Relaxed structures from a DFT study of As on Ga's site at the As core of the Lomer edge dislocation in GaAs (F-43m)

They can include metastable forms and reference structures, such as a clean host or a free molecule. Learned potentials proposed many of the starting structures, and made any amorphous part.

The defect in the dipole's cell (As281Ga279), relaxed in r2SCAN:
560
Lattice="19.9079 -20.1493 -2.0116 19.9108 20.1493 1.9971 0 0 16.0337" pbc="T T T"
As 19.391 -19.519 -1.934
Ga 19.94 -17.998 -0.004
As 18.068 -16.515 0
As 22.044 -16.538 -0.04
Ga 16.571 -12.168 -0.025
Ga 20.449 -12.23 0
Ga 24.47 -12.231 0.019
Ga 12.644 -11.984 -0.01
As 22.465 -10.795 -0.002
As 26.54 -10.847 0.006
As 10.626 -10.678 -0.007
As 14.66 -10.698 -0.016
As 18.535 -10.747 -0.006
Ga 8.63 -6.671 -0.004
Ga 12.598 -6.676 -0.007
Ga 16.494 -6.559 -0.007
Ga 20.365 -6.47 -0.008
Ga 24.377 -6.461 -0.008
Ga 28.468 -6.373 -0.008
Ga 32.57 -6.394 -0.01
As 10.614 -5.362 -0.005
As 6.723 -5.219 -0.005
As 14.499 -5.22 -0.007
As 18.352 -5.032 -0.008
As 22.316 -5.022 -0.008
As 26.356 -4.969 -0.009
As 34.675 -4.999 -0.008
As 30.521 -4.857 -0.009
Ga 9.38 -1.23 -0.004
Ga 11.818 -1.229 -0.005
Ga 5.505 -0.795 -0.012
Ga 15.672 -0.818 -0.007
Ga 37.205 -0.799 0.028
Ga 1.493 -0.739 0.001
Ga 19.689 -0.739 -0.008
Ga 23.727 -0.695 -0.009
Ga 27.819 -0.618 -0.011
Ga 33.196 -0.644 -0.009
As 19.552 -19.412 1.995
Ga 18.3 -15.091 2.003
Ga 22.256 -15.141 1.986
As 20.333 -13.664 1.997
As 24.347 -13.726 1.992
As 16.481 -13.522 1.998
Ga 18.528 -9.354 1.998
Ga 22.456 -9.353 1.999
Ga 26.512 -9.372 2.006
Ga 10.62 -9.332 1.997
Ga 14.636 -9.343 1.989
As 8.609 -8.016 1.999
As 12.632 -8.024 1.994
As 16.576 -7.928 1.997
As 20.468 -7.892 1.998
As 24.467 -7.917 1.998
As 28.519 -7.863 2
Ga 10.611 -4.029 2
Ga 6.832 -3.851 1.996
Ga 14.379 -3.858 1.998
Ga 18.155 -3.62 1.997
Ga 22.127 -3.59 1.995
Ga 34.794 -3.563 2.009
Ga 26.219 -3.514 1.994
Ga 30.517 -3.364 1.995
As 8.785 -2.511 2
As 12.431 -2.508 1.997
As 5.103 -2.2 1.995
As 16.104 -2.21 1.997
As 36.942 -2.18 2.03
As 20.044 -2.144 1.997
As 24.057 -2.114 1.995
As 28.222 -2.02 1.994
As 32.812 -2.04 1.999
Ga 8.167 1.911 1.998
Ga 13.045 1.912 1.998
Ga 4.034 2.105 1.995
Ga 17.179 2.099 1.997
Ga 21.193 2.147 1.996
Ga 25.132 2.207 1.996
Ga 35.916 2.193 1.991
Ga 28.793 2.685 1.993
Ga 32.26 2.676 1.992
As 10.611 3.106 1.998
As 6.23 3.474 1.997
As 14.992 3.466 1.998
As 19.099 3.583 1.997
As 23.071 3.637 1.996
As 26.771 3.935 1.995
As 34.284 3.927 1.992
As 30.531 4.277 1.993
Ga 8.608 7.724 2.005
Ga 12.637 7.715 2
Ga 16.714 7.861 1.998
Ga 20.708 7.897 1.996
Ga 24.603 8.008 1.994
Ga 28.52 8.169 1.991
As 10.622 9.243 2.002
As 14.633 9.26 2
As 18.692 9.332 1.998
As 22.614 9.394 1.995
As 26.511 9.469 1.993
Ga 24.641 13.589 1.993
Ga 16.756 13.669 2
Ga 20.77 13.67 1.997
As 18.814 15.112 1.999
As 22.778 15.114 1.994
Ga 19.958 -18.005 4.001
As 22.044 -16.556 4
As 18.079 -16.516 4.001
Ga 24.43 -12.28 3.999
Ga 20.443 -12.242 4.001
Ga 16.549 -12.14 4.002
Ga 12.634 -11.978 4.004
As 26.51 -10.877 3.998
As 22.455 -10.803 3.999
As 10.619 -10.672 4.005
As 14.642 -10.679 4.003
As 18.532 -10.749 4.002
Ga 8.631 -6.671 4.003
Ga 12.602 -6.683 4.003
Ga 16.492 -6.559 4.002
Ga 20.363 -6.468 4
Ga 24.377 -6.457 3.999
Ga 28.472 -6.366 3.999
Ga 32.57 -6.396 4.003
As 10.619 -5.366 4.003
As 6.724 -5.218 4.001
As 14.498 -5.22 4.002
As 18.349 -5.033 4.001
As 22.314 -5.02 4
As 26.357 -4.967 3.998
As 34.677 -5.004 4.01
As 30.525 -4.853 3.999
Ga 9.392 -1.235 4.004
Ga 11.827 -1.235 4.004
Ga 5.543 -0.817 4.005
Ga 15.673 -0.819 4.002
Ga 1.539 -0.746 4.009
Ga 19.689 -0.739 4.001
Ga 23.727 -0.695 3.999
Ga 37.313 -0.711 3.996
Ga 27.819 -0.619 3.998
Ga 33.225 -0.628 3.997
As 7.741 0.531 4.005
As 13.477 0.531 4.002
As 3.668 0.701 4.005
As 17.552 0.696 4.001
As 21.586 0.746 4
As 25.624 0.819 4
As 35.426 0.811 3.997
As 29.282 1.346 3.997
As 31.769 1.341 3.997
Ga 10.612 4.631 4.003
Ga 6.397 4.914 4.003
Ga 14.83 4.907 4.002
Ga 18.886 5.006 4.001
Ga 22.855 5.053 4
Ga 26.683 5.308 3.999
Ga 34.377 5.303 3.996
Ga 30.531 5.578 3.997
As 8.578 6.214 4.004
As 12.65 6.209 4.003
As 16.796 6.408 4.002
As 20.816 6.474 4.001
As 24.668 6.631 3.999
As 28.521 6.837 3.998
As 32.542 6.836 3.996
Ga 10.615 10.744 4.007
Ga 14.64 10.747 4.005
Ga 18.69 10.776 4.003
Ga 22.615 10.788 3.999
Ga 26.518 10.817 3.997
As 16.676 12.21 4.004
As 20.671 12.246 4.001
As 24.565 12.218 3.997
As 12.626 12.264 4.007
Ga 18.998 16.535 4.008
Ga 22.971 16.528 3.998
As 21.072 17.997 4.004
As 19.551 -19.412 6.007
Ga 18.3 -15.091 6
Ga 22.256 -15.141 6.015
As 20.332 -13.664 6.005
As 24.346 -13.727 6.006
As 16.481 -13.522 6.007
Ga 18.527 -9.354 6.005
Ga 22.456 -9.353 6
Ga 26.511 -9.373 5.991
Ga 10.618 -9.33 6.011
Ga 14.636 -9.343 6.016
As 8.608 -8.012 6.011
As 12.632 -8.023 6.012
As 16.575 -7.928 6.007
As 20.468 -7.892 6.004
As 24.466 -7.918 5.999
As 28.519 -7.864 5.996
Ga 10.615 -4.031 6.008
Ga 6.84 -3.86 6.009
Ga 14.382 -3.86 6.008
Ga 18.156 -3.621 6.005
Ga 22.127 -3.59 6.004
Ga 26.22 -3.514 6.002
Ga 34.82 -3.533 6
Ga 30.522 -3.362 6.002
As 8.789 -2.513 6.008
As 12.435 -2.51 6.009
As 5.115 -2.211 6.011
As 16.106 -2.211 6.006
As 20.045 -2.144 6.005
As 24.057 -2.114 6.004
As 36.987 -2.13 5.999
As 28.224 -2.02 6.003
As 32.824 -2.029 6.001
Ga 8.174 1.911 6.01
Ga 13.045 1.911 6.007
Ga 4.048 2.102 6.012
Ga 17.178 2.099 6.005
Ga 21.193 2.147 6.004
Ga 25.131 2.207 6.004
Ga 35.928 2.204 5.999
Ga 28.794 2.684 6.002
Ga 32.261 2.679 6.001
As 10.611 3.106 6.008
As 6.234 3.472 6.01
As 14.991 3.466 6.007
As 19.098 3.583 6.006
As 23.07 3.637 6.005
As 26.772 3.935 6.003
As 34.285 3.929 6
As 30.53 4.278 6.002
Ga 8.595 7.718 6.009
Ga 12.63 7.712 6.008
Ga 16.711 7.86 6.006
Ga 20.706 7.897 6.005
Ga 24.601 8.009 6.003
Ga 28.515 8.172 6.002
As 10.612 9.237 6.008
As 14.629 9.257 6.007
As 18.69 9.33 6.006
As 22.613 9.395 6.003
As 26.507 9.472 6.003
Ga 24.645 13.587 6.002
Ga 16.76 13.667 6.01
Ga 20.776 13.666 6.007
As 18.82 15.107 6.011
As 22.783 15.112 6.003
Ga 19.94 -17.998 8.006
As 18.068 -16.515 8.002
As 22.044 -16.538 8.041
Ga 16.571 -12.168 8.029
Ga 20.449 -12.23 8.001
Ga 24.47 -12.231 7.98
Ga 12.643 -11.983 8.016
As 22.464 -10.795 8.001
As 26.54 -10.848 7.991
As 10.626 -10.676 8.015
As 14.66 -10.698 8.021
As 18.535 -10.747 8.01
Ga 8.63 -6.669 8.017
Ga 12.599 -6.675 8.014
Ga 16.495 -6.559 8.012
Ga 20.366 -6.47 8.008
Ga 24.377 -6.461 8.005
Ga 28.467 -6.374 8.003
Ga 32.568 -6.397 7.997
As 10.615 -5.361 8.014
As 6.723 -5.216 8.018
As 14.5 -5.22 8.013
As 18.352 -5.033 8.01
As 22.316 -5.022 8.008
As 26.356 -4.969 8.006
As 34.676 -5.005 7.99
As 30.522 -4.858 8.003
Ga 9.392 -1.236 8.012
Ga 11.827 -1.235 8.013
Ga 5.543 -0.818 8.017
Ga 15.674 -0.819 8.01
Ga 1.539 -0.746 8.015
Ga 19.689 -0.74 8.009
Ga 23.727 -0.696 8.008
Ga 37.312 -0.711 8.001
Ga 27.819 -0.619 8.007
Ga 33.225 -0.628 8.005
As 7.741 0.531 8.015
As 13.477 0.531 8.011
As 3.668 0.701 8.019
As 17.552 0.696 8.009
As 21.586 0.746 8.009
As 25.624 0.819 8.008
As 35.426 0.811 8
As 29.282 1.346 8.007
As 31.769 1.341 8.005
Ga 10.612 4.631 8.014
Ga 6.396 4.913 8.017
Ga 14.83 4.907 8.011
Ga 18.887 5.006 8.01
Ga 22.855 5.053 8.009
Ga 26.683 5.308 8.007
Ga 34.377 5.303 8.005
Ga 30.531 5.578 8.006
As 8.578 6.214 8.013
As 12.65 6.209 8.012
As 16.796 6.408 8.011
As 20.817 6.474 8.009
As 24.668 6.632 8.007
As 28.521 6.838 8.007
As 32.542 6.836 8.006
Ga 10.612 10.739 8.01
Ga 14.64 10.744 8.011
Ga 18.691 10.774 8.011
Ga 22.617 10.787 8.008
Ga 26.519 10.818 8.009
As 16.677 12.206 8.011
As 20.674 12.242 8.01
As 24.566 12.219 8.008
As 12.622 12.255 8.011
Ga 19.01 16.545 8.01
Ga 22.98 16.522 8.009
As 21.089 17.997 8.009
As 19.39 -19.519 9.936
Ga 18.383 -15.135 10.014
Ga 22.37 -15.03 10.001
As 20.371 -13.65 10.001
As 24.426 -13.651 9.979
As 16.532 -13.569 10.038
Ga 18.533 -9.354 10.015
Ga 22.46 -9.357 10.01
Ga 26.511 -9.376 10.007
Ga 10.62 -9.331 10.018
Ga 14.636 -9.339 10.018
As 8.61 -8.015 10.019
As 12.632 -8.021 10.017
As 16.579 -7.929 10.016
As 20.473 -7.893 10.013
As 24.468 -7.919 10.01
As 28.519 -7.866 10.008
Ga 10.61 -4.027 10.018
Ga 14.379 -3.857 10.018
Ga 6.831 -3.85 10.023
Ga 18.156 -3.62 10.014
Ga 22.128 -3.591 10.012
Ga 34.793 -3.563 9.99
Ga 26.219 -3.516 10.011
Ga 30.515 -3.367 10.007
As 8.784 -2.509 10.018
As 12.431 -2.507 10.02
As 5.102 -2.2 10.028
As 16.105 -2.21 10.015
As 36.94 -2.181 9.966
As 20.046 -2.145 10.014
As 24.057 -2.114 10.012
As 28.222 -2.021 10.01
As 32.81 -2.041 10.001
Ga 8.167 1.911 10.023
Ga 13.045 1.912 10.016
Ga 4.034 2.104 10.029
Ga 17.179 2.099 10.014
Ga 21.193 2.147 10.013
Ga 25.132 2.207 10.013
Ga 35.915 2.193 10.006
Ga 28.793 2.685 10.011
Ga 32.26 2.676 10.01
As 10.611 3.106 10.019
As 6.229 3.474 10.023
As 14.992 3.466 10.015
As 19.099 3.583 10.014
As 23.071 3.637 10.013
As 26.771 3.936 10.011
As 34.283 3.927 10.009
As 30.531 4.277 10.01
Ga 8.607 7.723 10.014
Ga 12.636 7.714 10.016
Ga 16.714 7.86 10.015
Ga 20.709 7.897 10.014
Ga 24.603 8.008 10.012
Ga 28.52 8.17 10.013
As 10.621 9.241 10.015
As 14.633 9.258 10.016
As 18.693 9.331 10.015
As 22.616 9.394 10.013
As 26.511 9.47 10.013
Ga 24.644 13.588 10.013
Ga 16.76 13.667 10.012
Ga 20.775 13.666 10.012
As 18.819 15.107 10.009
As 22.782 15.112 10.015
As 20.026 -18.232 12.017
As 18.16 -16.637 12.018
As 22.158 -16.316 12.017
Ga 16.568 -12.155 12.019
Ga 20.454 -12.239 12.017
Ga 24.464 -12.244 12.016
Ga 12.644 -11.983 12.02
As 26.536 -10.855 12.015
As 22.465 -10.799 12.016
As 10.626 -10.677 12.021
As 14.656 -10.691 12.019
As 18.541 -10.75 12.019
Ga 8.63 -6.671 12.023
Ga 12.599 -6.675 12.02
Ga 16.495 -6.558 12.02
Ga 20.367 -6.47 12.017
Ga 24.378 -6.461 12.015
Ga 28.468 -6.374 12.014
Ga 32.57 -6.394 12.012
As 10.615 -5.362 12.022
As 6.723 -5.219 12.023
As 14.5 -5.219 12.021
As 18.353 -5.033 12.018
As 22.317 -5.022 12.017
As 26.357 -4.97 12.015
As 34.675 -4.999 12.008
As 30.521 -4.858 12.012
Ga 9.38 -1.228 12.022
Ga 11.818 -1.228 12.022
Ga 5.505 -0.795 12.035
Ga 15.672 -0.818 12.019
Ga 37.204 -0.799 11.969
Ga 1.493 -0.739 12.023
Ga 19.69 -0.739 12.018
Ga 23.728 -0.696 12.016
Ga 27.819 -0.619 12.015
Ga 33.196 -0.645 12.01
As 7.723 0.535 12.028
As 13.476 0.532 12.021
As 3.622 0.73 12.05
As 17.552 0.696 12.018
As 21.586 0.746 12.017
As 25.625 0.818 12.017
As 35.384 0.788 11.997
As 29.279 1.348 12.016
As 31.763 1.336 12.012
Ga 10.624 4.634 12.022
Ga 6.423 4.928 12.02
Ga 14.836 4.908 12.02
Ga 18.89 5.006 12.018
Ga 22.859 5.053 12.018
Ga 26.69 5.309 12.015
Ga 34.402 5.291 12.019
Ga 30.546 5.574 12.016
As 8.599 6.222 12.019
As 12.658 6.211 12.021
As 16.801 6.408 12.019
As 20.82 6.474 12.018
As 24.673 6.631 12.016
As 28.533 6.833 12.017
As 32.563 6.826 12.016
Ga 10.617 10.744 12.019
Ga 14.642 10.747 12.019
Ga 18.69 10.776 12.019
Ga 22.616 10.788 12.017
Ga 26.519 10.818 12.017
As 16.677 12.21 12.019
As 20.672 12.246 12.018
As 24.565 12.218 12.018
As 12.627 12.264 12.018
Ga 18.997 16.535 12.013
Ga 22.97 16.528 12.02
As 21.071 17.998 12.014
Ga 18.383 -15.136 14.022
Ga 22.369 -15.029 14.033
As 16.532 -13.569 14
As 20.371 -13.65 14.034
Ga 18.533 -9.355 14.022
Ga 22.46 -9.357 14.022
Ga 26.511 -9.375 14.023
Ga 10.62 -9.331 14.024
Ga 14.636 -9.339 14.021
As 8.609 -8.016 14.026
As 12.631 -8.021 14.023
As 16.579 -7.929 14.023
As 20.473 -7.893 14.022
As 24.468 -7.919 14.021
As 28.519 -7.865 14.021
Ga 10.608 -4.027 14.025
Ga 6.832 -3.854 14.026
Ga 14.377 -3.856 14.024
Ga 18.155 -3.62 14.022
Ga 22.127 -3.592 14.021
Ga 34.798 -3.555 14.017
Ga 26.218 -3.516 14.019
Ga 30.513 -3.369 14.018
As 8.783 -2.509 14.025
As 12.428 -2.505 14.025
As 5.101 -2.208 14.028
As 16.104 -2.21 14.023
As 36.94 -2.166 14.015
As 20.045 -2.145 14.022
As 24.057 -2.115 14.021
As 28.221 -2.022 14.019
As 32.805 -2.043 14.017
Ga 8.175 1.925 14.027
Ga 13.047 1.915 14.024
Ga 17.181 2.099 14.022
Ga 21.197 2.147 14.021
Ga 35.943 2.126 14.016
Ga 4.013 2.2 14.029
Ga 25.139 2.208 14.021
Ga 28.806 2.691 14.019
Ga 32.29 2.664 14.018
As 10.621 3.108 14.026
As 6.25 3.492 14.027
As 14.996 3.466 14.024
As 19.102 3.583 14.022
As 23.076 3.636 14.022
As 26.781 3.936 14.019
As 34.334 3.901 14.017
As 30.559 4.269 14.018
Ga 8.61 7.724 14.026
Ga 12.638 7.715 14.025
Ga 16.715 7.861 14.023
Ga 20.708 7.897 14.022
Ga 24.603 8.008 14.02
Ga 28.52 8.17 14.019
As 10.624 9.243 14.025
As 14.634 9.26 14.024
As 18.693 9.332 14.023
As 22.615 9.394 14.021
As 26.511 9.47 14.02
Ga 24.641 13.59 14.021
Ga 16.756 13.669 14.023
Ga 20.771 13.67 14.022
As 18.814 15.112 14.022
As 22.778 15.114 14.024
As 24.426 -13.651 14.054
As 7.724 0.535 16.026
As 13.475 0.532 16.027
As 3.623 0.73 16.008
As 17.552 0.696 16.026
As 21.586 0.746 16.025
As 25.625 0.818 16.025
As 35.384 0.788 16.034
As 29.279 1.349 16.022
As 31.763 1.336 16.023
Ga 10.624 4.634 16.029
Ga 6.423 4.929 16.034
Ga 14.836 4.908 16.028
Ga 18.89 5.006 16.026
Ga 22.859 5.053 16.025
Ga 26.69 5.308 16.024
Ga 34.402 5.29 16.015
Ga 30.546 5.574 16.02
As 8.599 6.223 16.033
As 12.658 6.212 16.029
As 16.8 6.409 16.028
As 20.82 6.474 16.026
As 24.673 6.631 16.024
As 28.533 6.833 16.021
As 32.563 6.826 16.018
Ga 10.617 10.744 16.03
Ga 14.641 10.748 16.029
Ga 18.689 10.777 16.027
Ga 22.614 10.788 16.025
Ga 26.518 10.817 16.024
As 16.676 12.211 16.028
As 20.67 12.246 16.026
As 24.565 12.217 16.024
As 12.626 12.264 16.029
Ga 18.991 16.541 16.027
Ga 22.965 16.532 16.026
As 21.066 18.004 16.026
